| formula | symmetry | system | functional | remark | result |
|---|---|---|---|---|---|
| interstitial O near the interface of SiO2 on the polar faces of 4H-SiC | - | 5.0 Å into the amorphous SiO2 from interface 2, the C face, (000-1), of 4H-SiC against SiO2, bonded to 2 Si at charge 0, bonded to 2 Si at charge -2, Fermi level at the VBM of 4H-SiC, against O2 molecules | r2SCAN meta-GGA | one site in one model; its depth differs with its charge; not checked against measurements | defect formation energy in charge state -1 2.67 eV |
| Ru(0001)/bcc Ta(110) CSL heterointerface containing Zr | - | 0.76 nm² of interface per solute atom, supercell with 6:5 surface cells, rotation angle 19.5°, in-plane strains in Ta of 0.2% and -1.8% | r2SCAN meta-GGA | not checked against measurements; an idealized interface, with no sites tried inside the Ta | lowest segregation energy, referenced to a substitutional site in bulk Ru (negative values favour segregation) -0.29 eV |
| Cu | No. 225 | Br adatom on the (111) surface, unreconstructed vicinal (332), close-packed B-type steps (triangular microfacet), terrace width 11.7 Å, one Br per 7.6 Å of step length, Br at a step site bound to 2 step-edge Cu | r²SCAN+rVV10 on rescaled PBEsol geometries | not checked against measurements | ΔE vs. lowest-energy terrace site -0.23 eV |
| β-SiC | - | complex of a substitutional boron impurity at the silicon site and a substitutional boron impurity at the silicon site, 3C polytype, charge -1, spin 1/2, about Cs symmetry, nucleus: B with 4 C at 1.67 to 1.79 Å, part of the defect, 1.67 Å from the atom with the most spin | DD-PBE0 on HSE06 geometries | - | a_iso(¹¹B) -17.8 MHz; A_dip(¹¹B) (A∥ = A_iso + 2A_dip) 1.42 MHz; boron-11 quadrupole coupling constant (QCC) -0.56 MHz; atomic spin population (Voronoi partitioning) -0.004 electrons |